Simulation summary

a free-standing (001) film of 6 cation layers cut from polar orthorhombic (Pca21) HfO2 (polar axis c, with 2 HF taken up on each face per 26 Å² cell, faces named by its polarization as cut) was studied in one-shot HSE06 on r²SCAN+rVV10 orbitals and geometries (remark: not checked against measurements; the film left that phase as it relaxed, and what it became depends on the search), where its slab energy in excess of the bulk crystal and free HF at 0 K, divided by the total area of both surfaces equals -1.049 J/m^2 and its formation energy relative to monoclinic P21/c bulk and gas-phase HF at 0 K equals -214.2 meV per cation. Within r²SCAN+rVV10, AlN with dual cation substitution by Ca (12.5%) and Ge (12.5%) in the layered-hexagonal (h-BN-type) phase, layers held planar (unstressed, disorder represented by a single Al$_{36}$Ca$_6$Ge$_6$N$_{48}$ quasirandom cell) is found to have a mean q$_B$(Al) of 2.51 e, a mean q$_B$(Ge) of 2.09 e, a mean q$_B$(Ca) of 1.40 e and a mean q$_B$(N) of -2.32 e. Within HISS + transition-state theory with a kT/h prefactor, a vacant oxygen site near the boundary between (11$\bar{2}$0)-oriented ZnO and its amorphous Al$_2$O$_3$ overlayer (5.5 Å into the ZnO from interface 1, total charge +1, reaction: H in the O vacancy → the vacancy + H on a nearby anion) (remark: one path at one site in one model; the products have a lower arrangement; not checked against measurements) is found to have a zero-point-corrected log10 of the reverse reaction rate in s⁻¹ at 125 °C of 0.3 and a zero-point-corrected log10 of the reverse reaction rate in s⁻¹ at 400 °C of 5.7. Within ωB97M-V//ωB97X-D3(BJ), the vapor-phase ligand metathesis of TaF$_5$ with BCl$_3$ giving TaClF$_4$ and BCl$_2$F (remark: not checked against measurements) is found to have a 298 K enthalpy of the transition structure for elementary step 2 of 2 on the singlet PES relative to infinitely separated reactants of -32.6 kJ mol⁻¹. An O atom (bonded to 4 Ga; 3.64 Å from the defect) at interstitial H (charge -1; as a hydroxyl; nearest metals Ga at 2.4 Å, Ga at 2.4 Å, Ga at 2.8 Å, Ga at 3.2 Å and Ga at 3.4 Å) in glassy Ga$_2$O$_3$ was studied in LAK on r²SCAN geometries (remark: such values missed their lab check; a learned potential made the glass; metals trap two of the electrons, and in HSE06 such forms are almost never as stable as charge +1; includes a lasting rearrangement of the glass), where its ¹⁷O quadrupole coupling constant (C_Q) equals 3.03 MHz. β-MoB (space group Cmcm, orthorhombic) (crystal structure from r2SCAN, cell edges c, a, b in order of increasing length) was studied in LAK, where its mean Fermi velocity v$_F$ equals 7.08 ×10⁵ m/s. the gas-phase dissociative ionization e⁻ + HNEt2 → CH3CHNHCH2CH3 + H⁺ + 2 e⁻ (parent molecule: diethylamine) was studied in PBE0-D3(BJ)//ωB97X-D3(BJ), where its thermodynamic threshold energy at 0 K equals 17.32 eV. Within PBEsol, Mo randomly substituted for Al in Al$_5$Mo (space group R$\bar{3}$c, rhombohedral) (concentration 8% on the aluminum sublattice, 6.2 per 100 sites overall) is found to have a typical d$_{NN}$(Mo–Mo) of 2.85 Å, a typical nearest-neighbor distance from Mo to Al of 2.67 Å and a typical d$_{NN}$(Al–Al) of 2.69 Å. Within LC-ωPBE-D3(BJ)/SMD//B3LYP-D4 with no outer waters, the aqueous conversion of [Co(S2O3)(H2O)5] (octahedral, quartet, ligand bound by 1 S) to [Co(S2O3)(H2O)3] (trigonal bipyramidal, quartet, ligand bound by 1 S and 1 sulfuryl O) (balanced by liquid water; ligand, in any protonation state: thiosulfate) (remark: not checked against measurements) is found to have a ΔG° at 25 °C of -1.8 kJ mol⁻¹. Within PBE0-D3(BJ)//ωB97X-D3(BJ), the gas-phase proton-transfer reaction SiBr$_4$ + N$_2$H$_4$ → SiBr$_3$NHNH$_2$ + HBr is found to have an enthalpy change of the reaction at 298 K of 6.1 kJ mol⁻¹. TiOsGe (space group Ima2) (r2SCAN structure, axes c < a < b) was studied in HSE06, where its mean Fermi velocity v$_F$ equals 3.59 ×10⁵ m/s. Within LAK on r²SCAN geometries, an O atom (bonded to 2 In, 1 Ga and 1 Zn; 2.63 Å from the defect) at interstitial H (charge -1; as H on metal; nearest metals Zn at 1.6 Å, Zn at 1.9 Å, Zn at 2.8 Å, Zn at 3.0 Å and In at 3.1 Å) in a-InGaZnO (In:Ga:Zn = 2:1:3) (remark: such values missed their lab check; a learned potential made the glass; the structure isn't a minimum in HSE06; usually not the lowest form at this charge) is found to have a ¹⁷O quadrupole coupling constant (C_Q) of 2.91 MHz. the aqueous equilibrium C6H9NO6 ⇌ C6H8NO6⁻ + H⁺ (ligand, in any protonation state: nitrilotriacetate) was studied in ωB97M-V/SMD//B3LYP-D4 with no outer waters and a literature proton hydration energy (remark: this method missed its lab check; the method's mean absolute error on like measurements is 3.0 log units), where its pKa (25 °C) equals 1.1 and its Δ$_r$G⦵(25 °C) equals 6.4 kJ mol⁻¹. A defect pair of a fluorine dopant on an oxygen site and an aluminum dopant on a zirconium site in monoclinic ZrO$_2$ (charge 0, on the O site with 3 Zr at 2.05 to 2.16 Å, atom: F with 2 Zr at 2.20 to 2.27 Å, 1 Al at 2.36 Å and 5 O at 2.61 to 2.80 Å, part of the defect) was studied in r²SCAN ΔSCF (remark: such values missed their lab check, which had only other elements), where its F 1s core-level binding energy shift relative to substitutional F on the O site in charge state +1 equals -1.01 eV, its initial-state F 1s binding-energy shift with respect to the F_O defect with charge +1 equals -0.91 eV and its final-state component of the F 1s CLS (vs. F_O with q = +1) equals -0.10 eV. a 6-layer stack of InSe in AbbA BccB CaaC AbbA BccB CaaC stacking (stacking notation starts at the bottom, capitals mark anions) was studied in r²SCAN+rVV10 (remark: not checked against measurements), where its avg. ESP at layer 5 atoms minus avg. ESP at layer 4 atoms (bottom-up numbering) equals -1.0 mV, its net electron transfer from layer 4 to the overlying layer 5 equals 0.29 ×10¹² cm⁻², its avg. ESP at layer 6 atoms minus avg. ESP at layer 5 atoms (bottom-up numbering) equals -14.6 mV and its net electron transfer from layer 5 to the overlying layer 6 equals 0.41 ×10¹² cm⁻². the reaction 2 RhCp(CO)2(g) + 11 AlH(CH3)2(g) → Rh2Al9(s) + 2 AlCp(g) + 5/2 C2H2(g) + 4 CO(g) + 2 H2(g) + 17 CH4(g) was studied in optB88-vdW//rev-vdW-DF2 (remark: this method missed its lab check, putting depositions too far uphill), where its reaction energy from total electronic energies equals -8.64 eV, its Gibbs reaction energy at 200 °C, all gases at 1 bar each equals -13.91 eV, its Gibbs reaction energy at 300 °C, all gases at 1 bar each equals -15.10 eV and its Gibbs reaction energy at 400 °C, all gases at 1 bar each equals -16.23 eV. Sc at the Cu Σ3 (111)[1$\bar{1}$0] symmetric tilt GB (fcc) (1 solute atom per 0.66 nm²) was studied in r2SCAN (remark: only its sign was checked against measurements), where its Rice-Wang strengthening energy per solute atom (positive = strengthening, negative = embrittling), solute in its most stable site on either fracture surface equals -0.60 eV and its Δ(2γ_int), solute at its most stable site on either fracture surface equals -0.14 J/m^2. Within r²SCAN ΔSCF, an In atom (with a share of the trapped electrons; neighbours O at 2.10, 2.11, 2.17 and 2.18 Å; nearest metal In at 2.86 Å; 2.38 Å from the defect) at an O vacancy holding one H (charge -1; as H on metal; the missing O was bonded to 2 In and 1 Ga; nearest metals In at 1.8 Å, Ga at 2.1 Å, In at 2.4 Å, In at 3.5 Å and Ga at 3.5 Å) in InGaZnO$_4$ quenched into the amorphous state at 270 K ps⁻¹ (remark: not checked against measurements; a learned potential made the glass; it may ionize in a larger cell; metals trap two of the electrons, and in HSE06 such forms are almost never as stable as charge +1; without the cell's charged background, about 0.2 eV higher per unit of positive charge) is found to have an In 3d core-level shift (CLS) from the mean In binding energy in the pristine film of -0.62 eV. Within r2SCAN, Si on Ge's site next to Sn on Ge's site in diamond-cubic Ge (space group Fd-3m) (at the measured lattice, charge 0, atom: Si with 3 Ge at 2.39 Å and 1 Sn at 2.55 Å, part of the defect) is found to have a net Bader charge on Si in the ground state of 0.22 e. Within ωB97M-V/SMD//B3LYP-D4, Ge-Si bond breaking by HF$_2$⁻(aq) in SiGe modeled as a GeH(SiH$_3$)F-SiH$_3$ cluster (3 additional explicit water molecules, 1 M etchant, associative pathway, not the lowest path found) (remark: this method missed its lab check; ωB97M-V's barriers for Ge and SiGe are far above those from measured etch rates) is found to have an activation free energy at 25 °C (largest rise from the reactants or any earlier minimum) of 144.3 kJ mol⁻¹. Within HSE06, a silicon dopant on an oxygen site in HfZrO$_4$ (space group P$\bar{1}$, triclinic) (ordered alloy, Wyckoff position 2i with 1 Hf, 2 Zr and 1 O neighbors at an average distance of 2.20 Å) (remark: the host's gap may be too narrow) is found to have a (+4/+2) transition level above the valence band of 3.37 eV, a (+4/+2) transition level below the conduction band of 2.08 eV, a (+2/0) transition level above the valence band of 4.33 eV, a (+2/0) transition level below the conduction band of 1.12 eV, a (0/-2) transition level above the valence band of 4.68 eV and a (0/-2) transition level below the conduction band of 0.76 eV. Within RPBE-D3//r²SCAN+rVV10, atomic H adsorbed on α-cristobalite SiO2(101) with 4.9 OCH3 per nm² (coverage 0.61 per nm², reacted: CH4 (with CH3 from the surface, unbound)) (remark: not checked against measurements; other products may be lower) is found to have an E$_{ads}$ for reactive adsorption from the gas phase (negative if exothermic) of -1.69 eV. Within RPBE//rev-vdW-DF2, dissociation of adsorbed AlH(CH$_3$)F into Al(CH$_3$)F* and H* on Al-terminated RuAl(100) is found to have an activation barrier relative to the adsorbed reactant of 0.97 eV and a TS energy vs. gas-phase reactant of -0.80 eV. Within r2SCAN, an O atom (neighbours Ga at 1.84 Å (which has 3 O), Ga at 1.87 Å (4 O), Zn at 1.91 Å (4 O); 2.87 Å from the defect) at an O vacancy (charge +1; the missing O was bonded to 2 Ga and 1 Zn; nearest metals Ga at 1.7 Å, Ga at 1.8 Å, Zn at 2.2 Å, Zn at 3.0 Å and Ga at 3.0 Å) in amorphous Ga-Zn-O with Ga:Zn = 2:1 (remark: not checked against measurements; a learned potential made the glass; this form is never the stable one in HSE06) is found to have a ¹⁷O Fermi contact term of -34.1 MHz, a principal ¹⁷O hyperfine coupling constant of smallest magnitude of -24.2 MHz, a ¹⁷O hyperfine coupling A$_{yy}$ (intermediate-magnitude principal value) of -24.5 MHz and a principal ¹⁷O hyperfine coupling constant of largest magnitude of -53.5 MHz. the formation of [Hf(NH$_2$O)(OH)(H$_2$O)$_5$]²⁺ from [Hf(OH)$_2$(H$_2$O)$_6$]²⁺ and NH$_2$OH with release of 2 H$_2$O in aqueous solution (ligand, in any protonation state: hydroxylamine) was studied in ωB97M-V/SMD//B3LYP-D4 with 12 explicit outer waters (remark: not checked against measurements, and ωB97M-V/SMD's mean absolute error on binding constants is 1.8 log units), where its log10 equilibrium constant (25 °C) equals 4.4 and its Δ$_r$G⦵(25 °C) equals -24.9 kJ mol⁻¹. interstitial O in amorphous In-Ga oxide (In:Ga = 2:1) (at a site where it rests at charge 0 as a peroxide ion, with O bonded to In at 2.18 Å, In at 2.23 Å, In at 2.26 Å, and O bonded to In at 2.17 Å, In at 2.43 Å, In at 2.56 Å, Fermi level at the conduction band minimum, against ½O2) was studied in HSE06 (remark: a learned potential made the glass; not checked against measurements, and a related check on crystals missed; a single hole may be bound too weakly; one site in one model), where its E$_{form}$, charge state -1 equals 0.85 eV. An O atom (bonded to 1 Ga and 2 Zn at 1.87 to 1.90 Å) in amorphous In-Ga-Zn oxide (In:Ga:Zn = 1:1:2) (defect-free, quenched sample 6) was studied in LAK on r²SCAN geometries (remark: such values missed their lab check; a learned potential made the glass), where its ¹⁷O quadrupole coupling constant (C_Q) equals 4.48 MHz. Within r²SCAN+rVV10//rev-vdW-DF2, the reaction Pt(CH3)2* + H* → Pt(CH3)* + CH4* on Si-terminated PtSi(011) (axes b < a < c) (remark: the same calculation in rev-vdW-DF2 missed its lab check; a pose with a barely broken bond is lower; a much lower path may exist) is found to have an activation barrier with respect to the separately adsorbed reactants of 1.39 eV. Within PBEsol on rescaled r²SCAN geometries, a freestanding [110]-oriented nanowire, 0.57 nm in diameter, of IrAl (space group Pm$\bar{3}$m, cubic) (periodic Al$_4$Ir$_4$ cell of 8 atoms, current parallel to the wire, at 300 K) (remark: not checked against measurements; gapped, so only thermal carriers conduct and the value is very unsure) is found to have a ballistic conductance G$_b$ of 0.127 G₀, a Sharvin conductance per unit area of 0.0388 ×10¹⁵ S/m², a (G$_{bal}$/A)/(G$_{bal}$/A)_bulk of 0.121 and a relative conductivity σ/σ$_{bulk}$ (constant-τ approximation, same τ for both) of 0.0279. an isolated neutral Pd–Sn atom pair (in the lowest electronic state located) was studied in scalar-relativistic r²SCAN, where its E$_{HOMO}$ at R = 0.8 Å equals -5.34 eV, its E$_{HOMO}$ at R = 0.9 Å equals -5.23 eV, its E$_{HOMO}$ at R = 1 Å equals -5.36 eV, its E$_{HOMO}$ at R = 1.1 Å equals -5.14 eV, its E$_{HOMO}$ at R = 1.2 Å equals -5.00 eV and its E$_{HOMO}$ at R = 1.3 Å equals -4.39 eV. gaseous InH3(C2H4)⁻ (doublet, anion of: (ethylene)trihydridoindium) was studied in ωB97X-D3(BJ), where its ZPE equals 1.825 eV. Within optB86b-vdW, a parallel bilayer of SnS2 on GaS in AbbA AbC stacking (stacking notation starts at the bottom, capitals mark anions, common in-plane lattice imposed on the layers) (remark: not checked against measurements; sensitive to the choice of valence shells) is found to have an interlayer sliding energy relative to the AbbA BcA registry of 69.20 meV per unit cell and a vertical distance between the nearest atomic planes of adjacent layers of 3.685 Å.